Computed values

Q: What does VASP (PBE) give for C solute in (001)-oriented Si (−1.5% strain) in contact with Sb at Δμ = −0.45 eV?
A: The surface formation energy is 0.801 J/m^2, the chemical potential for surface clearing is -0.863 eV, the separation from the nearest phase boundary is 0.41 eV and the segregation energy E_seg is 0.218 eV.

Task: estimate the r2SCAN result for Ge in Si(001) at −3% strain under Sb at Δμ = −0.07 eV.
Answer: surface formation energy 0.410 J/m^2, chemical potential for surface clearing -0.983 eV, separation from the nearest phase boundary 0.91 eV and segregation energy E_seg -0.0436 eV

Q: What does VASP (PBE) give for Bi solute in (001)-oriented Ge (+2% strain) in contact with As at Δμ = −0.32 eV?
A: The surface formation energy is 0.662 J/m^2, the chemical potential for surface clearing is -0.479 eV, the separation from the nearest phase boundary is 0.16 eV and the segregation energy E_seg is -1.38 eV.